Calculated properties

We ran PBEsol ΔSCF on r2SCAN geometries on an Au interstitial (Au_i) in corundum (Al2O3) (charge +1, atom: Au with 4 O at 2.03 to 2.61 Å, part of the defect) (remark: such values missed their lab check, which had only other elements; the frozen core may make Au's shifts too large) and found that its Au 4f core-level shift with respect to Au_Al in the -2 charge state is 1.29 eV.
We ran PBEsol ΔSCF on r2SCAN geometries on an Au–Al defect pair (Au_Si–Al_Si) in Si-I (charge -2, atom: Au with 3 Si at 2.36 Å and 1 Al at 2.47 Å, part of the defect) (remark: such values missed their lab check, which had only other elements; the reference defect: the ground state's spin is unsure; one k-point can split like atoms by about 0.3 eV; the frozen core may make Au's shifts too large; less sure, as charge may have moved towards the hole) and found that its Au 4f core-level shift with respect to Au_Si in the -1 charge state is -0.30 eV.